Calculated properties

* SiH₂I₂ adsorbed on δ-Ni₂Si(100) (b < a < c setting) with Ni termination: r2SCAN+rVV10//rev-vdW-DF2 (remark: the same calculation in rev-vdW-DF2 missed its lab check; an adsorbate has partly split; some starts fell apart, so it may be short-lived) adsorption energy (negative if bound) -2.85 eV, formation energy (against HI(g), SiH4(g) and H2(g)) -4.26 eV
* MoO2Br2 adsorbed on Si-terminated tetragonal MoSi2(112): RPBE//rev-vdW-DF2 (remark: the same calculation in rev-vdW-DF2 missed its lab check; some starts fell apart, so it may be short-lived) adsorption energy (negative if bound) -1.43 eV, formation energy (against Mo(s), HBr(g), H2O(g) and H2(g)) -2.31 eV